Simulation summary

formula; symmetry; system; method; average nearest-neighbor distance [Å]; separation of the film's two opposite outermost atomic planes [Å]; shortest interatomic distance [Å]
(010)-oriented YIrGe surface; Pnma; 8.5 Å film; r²SCAN; 2.580; 6.827; 2.402
(110)-oriented ordered Zr0.5Ti0.5Pd surface; P4/mmm; 6.5 Å film; r²SCAN; 2.670; 4.563; 2.528
Ni3AuZn2; P4/mmm; (110) surface, 4.0 Å film; r²SCAN; 2.453; 2.564; 2.412
(001)-oriented pyroxene-type BiGaO3 surface; -; 19.8 Å film; HSE; 1.901; 17.76; 1.736